1. Ge9Si2C in P3m1, P_Si center (site 2 of 2), substitution level 1/6: r²SCAN density of states within about 0.4 eV of the Fermi level 0.138 states/eV per atom
2. Sc3AlO in Pm-3m, Zn_Al center, substitution level 1/8: optB88-vdW density of states within about 0.4 eV of the Fermi level 0.641 states/eV per atom
3. Y4Au3Zn in P4/mmm: HISS density of states within about 0.4 eV of the Fermi level 0.460 states/eV per atom
4. Mg2CoAl3 in P63/mmc, neutral Al vacancy, 36-atom cell: r²SCAN-L density of states within about 0.4 eV of the Fermi level 0.512 states/eV per atom
5. TaNbW2Co12 in P3m1: r²SCAN density of states within about 0.4 eV of the Fermi level 0.814 states/eV per atom
6. ordered Mg2.5Zn0.5In in C2/m, Zn_In⁰ center, supercell size: 32 atoms: HSE06 density of states within about 0.4 eV of the Fermi level 0.339 states/eV per atom
7. SrPuO4 in R-3m: HSE06 (remark: doubtful: the cells may be in different spin or electronic states, so their differences needn't come from the stated change) density of states within about 0.4 eV of the Fermi level 0.154 states/eV per atom, spin polarisation near the Fermi level 100 %, largest spin moment on one atom 2.438 μB
8. MgFe2 in P63/mmc, neutral Fe vacancy (site 2 of 2), 36-atom cell: LDA density of states within about 0.4 eV of the Fermi level 1.060 states/eV per atom, spin polarisation near the Fermi level -26.68 %, net spin moment of the cell 47.99 μB, largest spin moment on one atom 2.428 μB
9. Pt3Cu2Al3 in P4mm, Vac_Cu⁰ center (next to 4 Al and 8 Pt), supercell size: 32 atoms: TM density of states within about 0.4 eV of the Fermi level 0.379 states/eV per atom
10. Pd13Ag3 in Amm2: r²SCAN+SOC density of states within about 0.4 eV of the Fermi level 1.328 states/eV per atom
11. Ba2YPd3Sb4 in C222: r²SCAN density of states within about 0.4 eV of the Fermi level 0.362 states/eV per atom
12. Ca8Mg4Pd11AuAs16 in I-4m2: LDA density of states within about 0.4 eV of the Fermi level 0.354 states/eV per atom